Simulation summary

the reaction NH3* + O* → NH2* + OH* on Ir(100) by harmonic transition-state theory on r2SCAN+rVV10//rev-vdW-DF2 (remark: the same calculation in rev-vdW-DF2 missed its lab check on barriers) → log10 of the backward rate constant in s⁻¹ (300 °C, per site at unit coverages) 5.1